Crystal & Space group & Theory & Result \\
\hline
tetragonal Cu2ThSi2 & I4/mmm, #139 & r2SCAN & density 8.35 g/cm3; E_compound − E_competing phases -77 meV atom⁻¹; atomization energy per atom 5.21 eV/atom; density of states at the Fermi level 0.27 per eV per atom \\
orthorhombic Na2Sb2HTe2O12F & Imm2, #44 & r2SCAN for the defects, against the other code's G0W0 band edges & Fermi-level limit for hole doping measured upward from the one-shot GW valence band top 2.76 eV; E_CBM(G0W0) − E_F at the n-type doping limit -0.09 eV \\